Q: What does TASK give for a regular arsenic-arsenic bond near the interface of Al2O3 with the arsenic-terminated (001) face of GaAs (1.5 Å into the GaAs from interface 2, the lower As-terminated (001) face of GaAs against Al2O3, at a site bonded to 1 Al + 1 As + 2 Ga) (remark: one site in one model; shallow levels aren't counted; a lower state of another sort isn't counted; a charge may be bound only by the small cell)?
A: The thermodynamically stable charge state for EF at the GaAs valence band maximum is 0.00 e and the charge state with the lowest formation energy for EF at the CBM of GaAs is -1 e.

Task: estimate the HSE06 hybrid DFT result for In on Al's site near the interface of Al2O3 on As-terminated In0.5Ga0.5As(001) (0.4 Å into the amorphous Al2O3 from interface 1, the upper As-terminated (001) face of In0.5Ga0.5As against Al2O3, at a site bonded to 4 O) (remark: one site in one model; one charge is only metastable; the glass itself may hold the carrier; includes a wider rearrangement of the stack; not converged with the cell's size; this method missed its lab check).
Answer: (0/-1) charge transition level above the VBM of In0.5Ga0.5As 0.69 eV, (0/-1) charge transition level below the CBM of In0.5Ga0.5As -0.17 eV, (0/-1) charge transition level above the a-Al2O3 VBM 4.74 eV and depth of the (0/-1) defect level below the conduction band edge of amorphous Al2O3 0.70 eV

Task: estimate the r2SCAN meta-GGA result for a Si vacancy near the HfSiO4/Si(001) interface (in Si, 1.8 Å from interface 1 (upper Si(001) face in contact with HfSiO4), site coordinated by 4 Si) (remark: one site in one model; a metastable level in HSE06; a nearby site is lower; a lower state of another sort isn't counted; the defect moves or rebonds away from this site; its rebonding leaves an atom further out short of a bond; not converged with the cell's size; the same calculation in HSE06 missed its lab check).
Answer: ε(-1/-2) − E_VBM, Si 0.61 eV

Task: estimate the r²SCAN ΔSCF on r²SCAN+rVV10 geometries result for a C atom (bonded to 3 H and C) of intact adsorbed Pt(MeCp)Me3 on bare (100)-oriented germanium surface with asymmetric dimers in a primitive (2×2) pattern (coverage = 0.78/nm2) (remark: its lab check passed, but had no case like this; partly dissociated, with a bond stretched by over 18%; at best metastable, as a reacted form is lower).
Answer: C 1s binding energy (referenced to the vacuum level of the adsorbate-free surface, calibrated to one measured line) 289.83 eV